PBE+D3(BJ) run on VSnSe4 in P3m1, -2% biaxial strain in the (0001) plane finished: density of states within about 0.2 eV of the Fermi energy = 0.371 states/eV per atom, spin polarization P close to the Fermi level = 65.81 %, maximum spin magnetic moment on a single atom = 1.231 Bohr magnetons, ΔE vs. the undeformed cell = 6.729 meV atom⁻¹, average in-plane stress (tensile positive) = -2.439 GPa
TPSS run on LaCa2CP in P4mm, No. 99 finished: density of states within about 0.2 eV of the Fermi energy = 0.074 states/eV per atom
DFT (PBE) run on CaLaSn6 in P4/mmm finished: density of states within about 0.2 eV of the Fermi energy = 0.465 states/eV per atom
r²SCAN+rVV10 run on Co2TaTi in P4/mmm, No. 123 finished: density of states within about 0.2 eV of the Fermi energy = 0.757 states/eV per atom, average vF = 2.854 10⁵ m/s